First-principles data

Eu<sub>3</sub>Hf<sub>3</sub>Sb<sub>4</sub> in R-3m by r²SCAN => calculated energy band gap 0.00 eV
Ni2Pd3Au in Pmma by r²SCAN => calculated energy band gap 0.00 eV